DFT-PBE run on Cd2Ni3Sn2 in C2/m, (001) surface, thickness t = 9.8 Å finished: mean distance to the nearest neighbour = 2.565 Å, distance between the film's outermost nuclei = 8.251 Å, shortest distance between two atoms = 2.475 Å
DFT-PBEsol run on rock-salt strontium sulfide, (001) surface, thickness t = 9.0 Å finished: mean distance to the nearest neighbour = 2.957 Å, distance between the film's outermost nuclei = 5.973 Å, shortest distance between two atoms = 2.928 Å
DFT-PBEsol run on CoPt in P2/m, (001) surface, thickness t = 19.4 Å finished: mean distance to the nearest neighbour = 2.549 Å, distance between the film's outermost nuclei = 17.31 Å, shortest distance between two atoms = 2.511 Å
DFT-PBEsol run on CoCuSi2 in Pmn2_1, (010) surface, thickness t = 5.2 Å finished: mean distance to the nearest neighbour = 2.293 Å, distance between the film's outermost nuclei = 3.959 Å, shortest distance between two atoms = 2.232 Å
DFT-PBE run on BCa3N3 in P4/mmm, (110) surface, thickness t = 5.1 Å finished: mean distance to the nearest neighbour = 1.881 Å, distance between the film's outermost nuclei = 2.501 Å, shortest distance between two atoms = 1.362 Å
DFT-r2SCAN run on ordered PbS0.5Se0.5 in R-3m, (11-20) surface, thickness t = 8.6 Å finished: mean distance to the nearest neighbour = 2.770 Å, distance between the film's outermost nuclei = 6.515 Å, shortest distance between two atoms = 2.733 Å
DFT-PBE run on Ta in Im-3m, (110) surface, 16.4 Å film finished: mean distance to the nearest neighbour = 2.827 Å, distance between the film's outermost nuclei = 13.88 Å, shortest distance between two atoms = 2.791 Å
DFT-PBE run on ordered Al0.5In0.5CuO2 in P-3m1, (11-20) surface, thickness t = 7.8 Å finished: mean distance to the nearest neighbour = 1.890 Å, distance between the film's outermost nuclei = 6.739 Å, shortest distance between two atoms = 1.800 Å
DFT (LDA) run on Al9NbTa2 in C2/m, (100) surface, thickness t = 4.2 Å finished: mean distance to the nearest neighbour = 2.667 Å, distance between the film's outermost nuclei = 2.941 Å, shortest distance between two atoms = 2.614 Å
DFT-PBEsol run on CaMg2Sb2 in P-3m1, (0001) surface, thickness t = 14.9 Å finished: mean distance to the nearest neighbour = 2.882 Å, distance between the film's outermost nuclei = 12.49 Å, shortest distance between two atoms = 2.751 Å
DFT-PBE run on MgZnSSe in P3m1, (11-20) surface, 6.0 Å film finished: mean distance to the nearest neighbour = 2.378 Å, distance between the film's outermost nuclei = 4.533 Å, shortest distance between two atoms = 2.284 Å
DFT-PBEsol run on hcp cadmium, (0001) surface, thickness t = 13.2 Å finished: mean distance to the nearest neighbour = 2.992 Å, distance between the film's outermost nuclei = 10.62 Å, shortest distance between two atoms = 2.992 Å
DFT-PBEsol run on Al2CoCu in P4/mmm, (110) surface, 4.0 Å film finished: mean distance to the nearest neighbour = 2.473 Å, distance between the film's outermost nuclei = 2.054 Å, shortest distance between two atoms = 2.441 Å
DFT-PBE run on half-Heusler TiPtGe in F-43m, (110) surface, 10.6 Å film finished: mean distance to the nearest neighbour = 2.542 Å, distance between the film's outermost nuclei = 8.590 Å, shortest distance between two atoms = 2.504 Å
DFT-PBE run on clinopyroxene magnesium metagermanate, (001) surface, thickness t = 7.7 Å finished: mean distance to the nearest neighbour = 1.796 Å, distance between the film's outermost nuclei = 6.483 Å, shortest distance between two atoms = 1.689 Å
DFT-PBEsol run on BiSeTeTl in R3m, (11-20) surface, thickness t = 8.7 Å finished: mean distance to the nearest neighbour = 2.855 Å, distance between the film's outermost nuclei = 6.635 Å, shortest distance between two atoms = 2.708 Å
rVV10 run on 3R-molybdenum diselenide in R3m, 2D sheet, 4 ML finished: mean distance to the nearest neighbour = 2.569 Å, height between the outermost atoms = 23.07 Å, mean spacing of the layers = 6.567 Å
PBE+D3(BJ) run on WMoTe4 in Cm, sheet, 2 layers finished: mean distance to the nearest neighbour = 2.720 Å, height between the outermost atoms = 10.52 Å, mean spacing of the layers = 6.882 Å
DFT-PBEsol run on wakefieldite (yttrium orthovanadate), (100) surface, thickness t = 10.7 Å finished: mean distance to the nearest neighbour = 1.794 Å, distance between the film's outermost nuclei = 9.603 Å, shortest distance between two atoms = 1.661 Å
DFT-PBEsol run on Ge3C in P3m1, (11-20) surface, 7.2 Å film finished: mean distance to the nearest neighbour = 2.127 Å, distance between the film's outermost nuclei = 7.111 Å, shortest distance between two atoms = 1.862 Å
DFT-PBEsol run on iridium ditelluride in C2/m, (010) surface, thickness t = 6.0 Å finished: mean distance to the nearest neighbour = 2.564 Å, distance between the film's outermost nuclei = 4.212 Å, shortest distance between two atoms = 2.503 Å
DFT-PBEsol run on Ge2IrRu in Pmn2_1, (010) surface, thickness t = 5.9 Å finished: mean distance to the nearest neighbour = 2.491 Å, distance between the film's outermost nuclei = 5.023 Å, shortest distance between two atoms = 2.473 Å
DFT-PBEsol run on lambda-lanthanum borate, (010) surface, thickness t = 5.1 Å finished: mean distance to the nearest neighbour = 1.552 Å, distance between the film's outermost nuclei = 4.559 Å, shortest distance between two atoms = 1.337 Å
DFT-PBE run on ScVSi4 in F222, (110) surface, 8.4 Å film finished: mean distance to the nearest neighbour = 2.505 Å, distance between the film's outermost nuclei = 7.457 Å, shortest distance between two atoms = 2.454 Å